Calculations on tetragonal MgLuNO (P4/mmm) with DFT-PBEsol yield a reciprocal of the direction-averaged inverse hole effective mass of 0.234 m0, an isotropic shear modulus μ (Hill approximation) of 130.3 GPa, a Young's modulus E in the Hill approximation of 310.3 GPa, an elastic stiffness coefficient c11 of 325.6 GPa and an elastic stiffness coefficient c12 of 65.77 GPa.
With DFT-PBEsol, we obtain for trigonal Cs2KNb3O9 (P3m1) (remark: doubtful) a reciprocal of the direction-averaged inverse hole effective mass of 1.868 m0.
Calculations on trigonal KAg3Se2 (P-3m1) with MGGAC yield a reciprocal of the direction-averaged inverse hole effective mass of 0.605 m0.
Calculations on monoclinic Cs2NaInBr4 (P2/m) with DFT-r2SCAN yield a reciprocal of the direction-averaged inverse hole effective mass of 1.140 m0.
With DFT (LDA), we obtain for KLaIn2I5Cl (P1) a reciprocal of the direction-averaged inverse hole effective mass of 1.023 m0.
With EV93, we obtain for Cs5CuAs2 (R-3m) a reciprocal of the direction-averaged inverse hole effective mass of 0.949 m0.
Calculations on trigonal NaLiZnSe2 (P3m1) with DFT-r2SCAN yield a reciprocal of the direction-averaged inverse hole effective mass of 0.576 m0.
Calculations on RbCdAsF6 (P312) with DFT-r2SCAN (remark: doubtful) yield a reciprocal of the direction-averaged inverse hole effective mass of 6.359 m0.
With MS1, we obtain for orthorhombic Na2SnBr4 (Cmmm) (remark: doubtful) a reciprocal of the direction-averaged inverse hole effective mass of 1.569 m0.
Calculations on cubic Au3VTe4 (P-43m) with DFT-r2SCAN yield a reciprocal of the direction-averaged inverse hole effective mass of 0.291 m0, an isotropic shear modulus μ (Hill approximation) of 14.43 GPa, a Young's modulus E in the Hill approximation of 37.24 GPa, an elastic stiffness coefficient c11 of 48.50 GPa and an elastic stiffness coefficient c12 of 20.10 GPa.
With GAM, we obtain for hexagonal AsTeCl (P63mc) a reciprocal of the direction-averaged inverse hole effective mass of 0.760 m0.
Calculations on cubic Cs2AgRhCl6 (Fm-3m) with DFT-PBEsol yield a reciprocal of the direction-averaged inverse hole effective mass of 2.810 m0, an isotropic shear modulus μ (Hill approximation) of 14.94 GPa, a Young's modulus E in the Hill approximation of 39.60 GPa, an elastic stiffness coefficient c11 of 56.85 GPa and an elastic stiffness coefficient c12 of 28.08 GPa.